Compound, Space group, Case, Functional, Remark, Result
NaPrO2, "I41/amd, tetragonal", Mg_Pr center, r2SCAN with HSE06 band edges, further charges may be stable; 4f levels left out, E(0/−) - E_VBM 1.18 eV; E_CBM - E(0/−) 3.56 eV
Ga4SnS7, Pc, "F on S's site, site 2a at 0.36 0.42 0.69", HSE06 hybrid DFT, -, E(+/−) - E_VBM 2.22 eV; E_CBM - E(+/−) 1.02 eV; E(−/3−) - E_VBM 2.93 eV; E_CBM - E(−/3−) 0.31 eV
wurtzite ZnTe, "P63mc, hexagonal", In_Zn center, HSE06 hybrid DFT, -, E(+/−) - E_VBM 1.81 eV; E_CBM - E(+/−) 0.53 eV
high-temperature monoclinic BiPO4, -, "V_O center, Wyckoff position 4f (0.17, 0.58, 0.21)", DD-RSH-CAM, further charges may be stable, E(2+/0) - E_VBM 3.95 eV; E_CBM - E(2+/0) 2.61 eV
Cu2CdGeSe2S2, "Fmm2, orthorhombic", Ni_Cu center, r2SCAN with HSE06 band edges, -, E(+/0) - E_VBM 0.69 eV; E_CBM - E(+/0) 0.52 eV
SrLaAsSe, "R3m, rhombohedral", As_Se center, HSE06 hybrid DFT, -, E(0/−) - E_VBM 0.03 eV; E_CBM - E(0/−) 1.33 eV
2H-WS2, -, W_S center, HSE06 hybrid DFT, -, E(+/0) - E_VBM 0.85 eV; E_CBM - E(+/0) 0.81 eV
alpha-BeI2, "Ibam, orthorhombic", Te_I center, HSE06 hybrid DFT, -, E(+/0) - E_VBM 0.86 eV; E_CBM - E(+/0) 3.91 eV; E(0/−) - E_VBM 2.15 eV; E_CBM - E(0/−) 2.63 eV